Task: estimate the DFT (LDA) result for BeCl₂ [Fm3̄m].
Answer: E − E(Ibam) 983.3 meV/atom

Q: What does r2SCAN+D3(BJ) give for SiSe₂ [Pa3̄] (remark: doubtful: it includes the strain energy of another functional's geometry)?
A: The E − E(Ibam) is 466.7 meV/atom.